Simulation summary

Al substituting for Co at the coincidence interface of B20 CoSi(001) with O-terminated α-quartz SiO2(0001), most stable site, one solute atom per 1.54 nm², matched at 8:7 surface cells, rotated by 0°, SiO2 strained by 2.9% and 1.8% / r2SCAN (remark: an idealized interface, with no sites tried inside the SiO2; the partner has distorted; the host has moments that may be an artifact; the interface was relaxed in a higher electronic state) / shortest Al-Co distance from the solute: 2.30 Å / shortest Al-Si distance from the solute: 2.63 Å / shortest Al-O distance from the solute: 2.93 Å / Bader charge of the Al solute: 2.02 e / Voronoi volume of the Al solute: 12.8 Å³
aluminum substituting for cobalt at the Σ3 (112)[11̄0] symmetric tilt grain boundary in fluorite CoSi₂, energetically preferred site, 1.04 nm² of boundary area per solute atom / r2SCAN / shortest Al-Co distance from the solute: 2.31 Å / shortest Al-Si distance from the solute: 2.46 Å / Bader charge of the Al solute: 1.95 e / Hirshfeld magnetic moment of the Al solute: 0.00 μB / Voronoi volume of the Al solute: 12.9 Å³
Al-for-Si substitution at the Si-terminated CoSi₂(111)/Ta-terminated TaN(0001) (WC-type) CSL interface, site of lowest segregation energy, one solute atom per 0.86 nm², near-coincidence match of 7:12 surface cells, in-plane rotation 10.9°, misfit accommodated by straining TaN -2.2% and -2.2% / r2SCAN (remark: an idealized interface, with no sites tried inside the TaN) / shortest Al-Co distance from the solute: 2.38 Å / shortest Al-Si distance from the solute: 2.62 Å / Bader charge of the Al solute: 2.17 e / Voronoi volume of the Al solute: 14.1 Å³